Calculated properties

| compound | space group | theory | result | observed |
|---|---|---|---|---|
| Fe<sub>4</sub>Co<sub>8</sub>GaSi<sub>3</sub> (iron cobalt gallium silicide) | No. 166 | DFT (PBE) | length of lattice vector a 3.996 Å; lattice constant c 39.13 Å | - |
| zinc blende cadmium selenide | No. 216 | HSE06 hybrid DFT | calculated E<sub>g</sub>^dir 1.101 eV | band gap 1.7 eV (sphalerite, 300 K, direct) |